zinc-blende GaAs (space group F-43m), Mg on Ga's site next to interstitial Li, charge 0 by DFT-r2SCAN -> Bader charge of Ga (mean over 2 atoms 5.9 Å from the defect's centre) 0.68 e
monoclinic Ga2O3, Li_Ga–S_O, defect charge +2, 6-fold Ga site (Ga–O 1.94–2.07 Å) and 4-fold O site (O–Ga 1.87–2.07 Å) by DFT-r2SCAN -> Bader charge of Ga (one atom 3.1 Å from the defect's centre) 1.75 e, Bader charge of O (one atom 3.6 Å from the defect's centre) -1.31 e, Bader charge of Ga (mean over 2 atoms 3.6 Å from the defect's centre) 1.90 e, Bader charge of O (one atom 3.7 Å from the defect's centre) -1.29 e, Bader charge of Ga (one atom 3.7 Å from the defect's centre) 1.92 e, Bader charge of Ga (one atom 3.8 Å from the defect's centre) 1.93 e
clean GaN(10-10) slab, surface Ga atom (bonded to 3 N, and to O of the adsorbate; level with the adsorbate-free surface's top heavy atom; Ga-N 1.87 to 1.95 Å, Ga-adsorbate O 2.16 Å) beside intact adsorbed CO2, coverage 1.01 × 10¹⁴ cm⁻² by r2SCAN on r2SCAN+rVV10 geometries -> Bader charge of Ga (ground state) 1.66 e, Bader charge of Ga (with the core hole, counting its charge) 1.94 e